crystal & case & theory & remark & result \\
\hline
In-Ga-Zn oxide (amorphous, 4:1:1 metal atomic ratio) & In atom (bonded to 5 O at 2.04 to 2.21 Å), sample 1, generated by quenching, no defect introduced & r2SCAN with semicore states & such values missed their lab check, which had only other elements; a learned potential made the glass & ¹¹⁵In quadrupole coupling C_Q (eQV_zz/h) 143 MHz \\
a-InGaZnO$_4$ at a low density of 5.53 g/cm³ & In atom (bonded to 6 O; 3.99 Å from the defect) at an O vacancy holding two H (charge 0; as two H on metals; the missing O was bonded to 1 In and 2 Ga; nearest metals Ga at 1.6 Å, In at 2.2 Å, Ga at 2.5 Å, Zn at 2.9 Å and Ga at 3.6 Å) & r2SCAN & such values missed their lab check, which had only other elements; a learned potential made the glass & ¹¹⁵In quadrupole coupling C_Q (eQV_zz/h) 215 MHz; quadrupole asymmetry parameter η 0.34 \\
In-Ga-Zn oxide (amorphous, 5:1:6 metal atomic ratio) & In atom (bonded to 4 O and 1 H; to 5 O without the defect; 1.87 Å from the defect) at an O vacancy holding one H (charge +1; as H on metal; the missing O was bonded to 1 In, 1 Ga and 2 Zn; nearest metals Ga at 1.8 Å, Zn at 2.0 Å, In at 2.1 Å, Zn at 2.7 Å and Zn at 3.0 Å) & HSE06 on r2SCAN geometries & such values missed their lab check, which had only other elements; a learned potential made the glass & ¹¹⁵In quadrupole coupling C_Q (eQV_zz/h) -182 MHz \\
In-Ga-Zn oxide (amorphous, 3:1:2 metal atomic ratio) & In atom (with a share of the trapped electrons; neighbours O at 2.19, 2.20 and 2.21 Å; nearest metal Zn at 2.75 Å; 1.45 Å from the defect) at an O vacancy (charge 0; the missing O was bonded to 1 In, 1 Ga and 2 Zn; nearest metals In at 1.4 Å, Zn at 1.8 Å, Zn at 2.6 Å, Ga at 3.0 Å and Ga at 3.6 Å) & LAK on r2SCAN geometries & such values missed their lab check, which had only other elements; a learned potential made the glass & ¹¹⁵In quadrupole coupling C_Q (eQV_zz/h) -286 MHz; quadrupole asymmetry parameter η 0.51 \\
amorphous In-Zn oxide (In:Zn = 1:1) & In atom (bonded to 5 O; to 6 O without the defect; 2.69 Å from the defect) at an O vacancy holding one H (charge +1; as H on metal; the missing O was bonded to 3 In and 1 Zn; nearest metals Zn at 1.9 Å, In at 2.2 Å, In at 2.6 Å, In at 2.7 Å and Zn at 2.7 Å) & HSE06 on r2SCAN geometries & such values missed their lab check, which had only other elements; a learned potential made the glass; the sign means little, as η is near 1 & ¹¹⁵In quadrupole coupling C_Q (eQV_zz/h) 216 MHz \\
amorphous In2O3 & In atom (bonded to 4 O at 2.03 to 2.08 Å), defect-free, quenched sample 2 & HSE06 on r2SCAN geometries & such values missed their lab check, which had only other elements; a learned potential made the glass & ¹¹⁵In quadrupole coupling C_Q (eQV_zz/h) 308 MHz \\
In-Ga-Zn oxide (amorphous, 2:1:2 metal atomic ratio) & In atom (bonded to 4 O; to 5 O without the defect; 3.00 Å from the defect) at an O vacancy (charge +2; the missing O was bonded to 1 In, 1 Ga and 1 Zn; nearest metals Zn at 2.3 Å, Ga at 2.7 Å, In at 3.0 Å, In at 3.1 Å and Ga at 3.4 Å) & r2SCAN & such values missed their lab check, which had only other elements; a learned potential made the glass & ¹¹⁵In quadrupole coupling C_Q (eQV_zz/h) -315 MHz; quadrupole asymmetry parameter η 0.27 \\
non-crystalline In-Zn oxide of metal composition In:Zn = 1:3 & In atom (bonded to 6 O; 2.53 Å from the defect) at interstitial H (charge +1; as a hydroxyl; nearest metals Zn at 2.4 Å, Zn at 2.4 Å, Zn at 2.4 Å, In at 2.5 Å and In at 2.7 Å) & r2SCAN & such values missed their lab check, which had only other elements; a learned potential made the glass & ¹¹⁵In quadrupole coupling C_Q (eQV_zz/h) -212 MHz; quadrupole asymmetry parameter η 0.85 \\
amorphous In-Ga oxide (In:Ga = 3:1) & In atom (bonded to 5 O at 2.06 to 2.26 Å), defect-free, quenched sample 4 & r2SCAN & such values missed their lab check, which had only other elements; a learned potential made the glass & ¹¹⁵In quadrupole coupling C_Q (eQV_zz/h) -190 MHz; quadrupole asymmetry parameter η 0.72 \\
non-crystalline In-Ga oxide of metal composition In:Ga = 2:1 & In atom (bonded to 5 O; 2.91 Å from the defect) at interstitial H (charge -1; as a hydroxyl; nearest metals In at 2.5 Å, Ga at 2.5 Å, In at 2.6 Å, In at 2.6 Å and In at 2.9 Å) & LAK on r2SCAN geometries & such values missed their lab check, which had only other elements; a learned potential made the glass; it may ionize in a larger cell; metals trap two of the electrons, and in HSE06 such forms are almost never as stable as charge +1; includes a lasting rearrangement of the glass & ¹¹⁵In quadrupole coupling C_Q (eQV_zz/h) 251 MHz \\
amorphous In-Zn oxide (In:Zn = 5:1) & In atom (bonded to 5 O at 2.08 to 2.28 Å) (the higher in coupling of 2 such), defect-free, quenched sample 1 & r2SCAN with semicore states & such values missed their lab check, which had only other elements; a learned potential made the glass & ¹¹⁵In quadrupole coupling C_Q (eQV_zz/h) 255 MHz \\
non-crystalline In-Ga oxide of metal composition In:Ga = 1:1 & In atom (bonded to 5 O; 2.99 Å from the defect) at interstitial H (charge +1; as a hydroxyl; nearest metals Ga at 2.5 Å, Ga at 2.6 Å, In at 2.7 Å, In at 3.0 Å and In at 3.0 Å) & HSE06 on r2SCAN geometries & such values missed their lab check, which had only other elements; a learned potential made the glass & ¹¹⁵In quadrupole coupling C_Q (eQV_zz/h) -119 MHz \\